{"formula": "(101) surface of α-cristobalite SiO2 with 4.9 Q³ silanols/nm²", "case": "loss peak (mostly the bend of OH bonded to Hf and Si) in the infrared difference spectrum (after less before, reacting groups only, field normal to the surface, 20 cm-1 line width) of the step O-HfCl3* + O → O-HfOCl2* + Cl (earlier: HfCl4 binds at O-H and loses Cl as HCl), cell area 1.6 nm²", "xc": "r²SCAN+rVV10", "remark": "such values missed their lab check in r2SCAN+rVV10; the product may have lower forms", "vibrational frequency in the harmonic approximation [1/cm]": 1136}